Simulation summary

* Sc2ZrZn5 (I4/mmm): r²SCAN colour CIELAB (L*) 77, colour CIELAB (a*) 1, colour CIELAB (b*) 3, colour CIELAB (C*) 3